First-principles data

compound	symmetry	system	functional	result
ordered Sn0.25Ge0.5625Si0.1875	Cm	(100) biaxial strain, ε = -3%	GGA-PBE	longest center-to-vertex distance in the Sn coordination polyhedron 2.785 angstrom; strain perpendicular to the (100) plane 1.309 %
ordered Sn0.4Ge0.6Se	C2/m	(001) biaxial strain, ε = +1%	GGA-PBEsol	longest center-to-vertex distance in the Sn coordination polyhedron 2.973 angstrom; strain perpendicular to the (001) plane -0.674 %